Simulation summary

Crystal	Space group	Functional	Remark	Result
monoclinic AgZnGaTe3	Cm, monoclinic	HSE06+SOC	-	intrinsic thermopower at 600 K -326 μV/K; intrinsic thermopower at 900 K -222 μV/K
La3CuSiSe7	P63	r2SCAN+SOC	-	intrinsic thermopower at 900 K -484 μV/K
tetragonal Ag2InGaTe4	I-42m, tetragonal	r2SCAN+SOC	The undoped crystal's own electrons and holes change the coefficient by 10 μV/K or more up to 10¹⁸ per cm³ at 300 K, up to 10¹⁹ at 600 K and up to 10²⁰ at 900 K, and the second set's often at heavier doping and lower temperature too. Those values, of which some even have their sign reversed, hang on the gap, and on giving electrons and holes the same relaxation time. r2SCAN usually makes a gap too narrow. HSE06 gives these bands a gap of 0.43 eV	thermopower S (undoped, a direction, 300 K) -106 μV/K; thermopower S (undoped, a direction, 600 K) -115 μV/K; thermopower S (undoped, a direction, 900 K) -114 μV/K; intrinsic Seebeck coefficient along the c axis at 300 K -109 μV/K; intrinsic Seebeck coefficient along the c axis at 600 K -106 μV/K; intrinsic Seebeck coefficient along the c axis at 900 K -97 μV/K
I-Cu2WS4	I-42m	r2SCAN+SOC	-	intrinsic thermopower at 900 K 408 μV/K